As₂Mg₂O₈Sr (R3̄); DFT-PBEsol; V/N 12 Å³/atom